Sr2CuSbO6 (space group Fm-3m, No. 225) was studied in DFT-PBEsol, where its volume equals 12.2 Å³ per atom.
the mercury phosphide Hg3P2 (space group Ia-3, No. 206) was studied in MACE-MPA-0 (machine-learned potential), where its shear modulus (Hill average) equals 7.44 GPa, its Young's modulus (Hill average) equals 20.83 GPa, its elastic constant C11 equals 41.63 GPa, its elastic constant C12 equals 31.17 GPa, its elastic constant C44 equals 9.43 GPa and its Poisson's ratio (Hill average) equals 0.400.
the magnesium tin cadmium sulfide MgSn2CdS4 (space group Cmmm, No. 65) (pressure: 4 GPa) was studied in PET-OMAD-S (machine-learned potential), where its volume equals 20.1 Å³ per atom.
Sr2AsH (space group P4/mmm, No. 123) (-1% biaxial strain parallel to (001)) was studied in DFT-PBE, where its strain normal to the (001) plane equals 0.199 %.
Within GFN1-xTB (tight binding), CaF2-type CoSi2 (-1.5% biaxial strain in (111), no Poisson relaxation) is found to have a lowest optical phonon at the zone centre (negative if imaginary) of 336.2 cm⁻¹.
Within DFT-PBEsol, Hg2STe (space group P3m1) (+1% biaxial strain in the (0001) plane) is found to have a lattice constant a of 4.425 Å, a lattice constant c of 7.152 Å, a density of 7.680 g/cm³, a mean distance to the nearest neighbour of 2.628 Å, a shortest distance from Te to its first shell of neighbours of 2.779 Å and a longest distance from Te to its first shell of neighbours of 2.822 Å.
Within DFT-PBEsol, the zirconium niobium nitride ZrNb2N3 (space group P-3m1, No. 164) is found to have a density of states within about 0.2 eV of the Fermi level of 0.404 states/eV per atom.
rocksalt TiC was studied in optB88-vdW, where its bulk modulus equals 254 GPa. When it is measured, the bulk modulus is 240 GPa.